AlRu (Pm-3m, #221), randomly placed Si atoms on Al sites, Al-site fraction 50%, overall site fraction 25.0/100 / PBEsol / atomic RMSD from ideal lattice sites: 0.06 Å / largest principal lattice strain in any cell vs. the perfect crystal at the same volume (±2 points): 0.2 %
Ru (P6_3/mmc, #194), randomly placed Pd atoms on Ru sites, 3.1 defects per 100 lattice sites / PBEsol / atomic RMSD from ideal lattice sites: 0.02 Å / largest principal lattice strain in any cell vs. the perfect crystal at the same volume (±2 points): 0.1 %
W (Im-3m), randomly placed Nb atoms on W sites, 12.0 per 100 lattice sites / PBEsol / atomic RMSD from ideal lattice sites: 0.02 Å / largest principal lattice strain in any cell vs. the perfect crystal at the same volume (±2 points): 0.1 %
AlNi (Pm-3m, #221), randomly placed F atoms on Ni sites, Ni-site fraction 6%, overall site fraction 2.8/100 / PBEsol (remark: many defects may have changed form on relaxing) / atomic RMSD from ideal lattice sites: 0.14 Å / largest principal lattice strain in any cell vs. the perfect crystal at the same volume (±2 points): 0.4 %